Calculated properties

Crystal & Symmetry & System & Functional & Remark & Result \\
\hline
TaPdHg2 & P4/mmm & - & PET-OMat-S (machine-learned potential) & without LO-TO splitting & highest zone-center phonon frequency 135 cm⁻¹ \\
ordered K$_2$Na$_{0.5}$Li$_{0.5}$BP$_2$ & No. 8 & - & evGW0@r2SCAN & - & onset of strong absorption (10 per μm) 3.956 eV; reflectance at 589 nm 13.58 %; refractive index at 589 nm 2.167; extinction coefficient at 589 nm 0.000; refractive index at 193 nm 1.819; extinction coefficient at 193 nm 0.996 \\
Ni$_5$Cu$_2$Al$_7$ & No. 65 & - & BEEF-vdW & - & density of states within about 0.4 eV of the Fermi level 0.312 states/eV per atom \\
U-Pd-Al compound UPd₅Al₂ & I4/mmm & - & vdW-DF-cx & - & density of states within about 0.2 eV of the Fermi level 1.092 states/eV per atom; spin polarisation near the Fermi level 78.85 %; largest spin moment on one atom 2.019 μB \\
MgNi$_2$O$_4$ & No. 63 & - & MS-PBEl & - & computed band gap 0.00 eV \\
TiSnS$_2$Se$_2$ & No. 8 & - & r2SCAN-L & doubtful: it includes the strain energy of another functional's geometry & formation energy -0.84 eV per atom \\
C14H22CuN4 & P-1 & at 1 GPa & rVV10 & doubtful: the cell isn't fully relaxed & mean electron effective mass 4.17 electron masses \\
Ti2P2O9 & P21/c & -0.8% uniaxial strain along [010] & DD-RSH-CAM & - & computed smallest direct gap 7.455 eV \\